compound & space group & system & method & result \\
\hline
As1 Se2 Tl1 & No. 166 & - & r2SCAN+rVV10 & D$_{calc}$ 7.18 g cm⁻³; energy above the convex hull of competing phases 39 meV/atom; E$_{coh}$ per atom 2.95 eV/atom \\
rhombohedral KNbO$_{2}$ & #166 & - & r2SCAN+rVV10 & cell volume per atom 12.6 A^3/atom \\
hexagonal NaPo & #194 & - & r2SCAN+rVV10 & cell volume per atom 33.7 A^3/atom \\
tetragonal Cs$_{5}$GdS$_{4}$ & #137 & - & GGA-PBE & E$_{f}$ -1.28 eV/atom \\
hexagonal HfNbI$_{6}$ & #189 & - & r2SCAN+D4 & magnetization M 0.25 μB/atom \\
monoclinic Na$_{4}$TeO$_{5}$ & #15 & - & GGA-PBE & calculated minimum direct band gap 1.64 eV \\
monoclinic Ca$_{5}$Mn$_{4}$O$_{10}$ & #5 & - & r2SCAN+U & D$_{calc}$ 3.95 g cm⁻³; energy above the convex hull of competing phases 49 meV/atom \\
KTe & P-62m & - & r2SCAN+rVV10 & magnetization M 0.00 μB/atom \\
LiGe2N3 & Cmc21 & - & r²SCAN & high-frequency dielectric constant ε$_{∞}$ (r2SCAN) 4.82 \\
monoclinic SbAs$_{3}$Se$_{6}$ & #6 & - & r2SCAN+rVV10 & D$_{calc}$ 5.46 g cm⁻³; energy above the convex hull of competing phases 34 meV/atom; E$_{coh}$ per atom 2.96 eV/atom \\
orthorhombic Cr$_{3}$BC & #63 & spin-unpolarized & r²SCAN & shear modulus 181 GPa; tensile modulus 455 GPa \\
tetragonal silver gallium sulfide & #115 & - & HSE & magnetization M 0.00 μB/atom \\
monoclinic CaLaVTcO$_{6}$ & #7 & - & r2SCAN+U & maximum on-site magnetic moment 1.56 μB; spontaneous magnetization 0.10 T; energy of the lowest non-ferromagnetic order relative to the ferromagnetic state -109.3 meV per magnetic atom \\
cubic NaSmAu$_{4}$ & #216 & - & r²SCAN & D$_{calc}$ 12.99 g cm⁻³; N(E$_{F}$) 0.46 per eV per atom \\
alpha-Sr$_{2}$VO$_{4}$ & #139 & - & PBE+U & maximum on-site magnetic moment 0.76 μB; spontaneous magnetization 0.00 T; energy of the lowest non-ferromagnetic order relative to the ferromagnetic state -61 meV per magnetic atom \\
CeIrCuGe2 & P4/nmm & - & GGA-PBE & magnetization M 0.00 μB/atom \\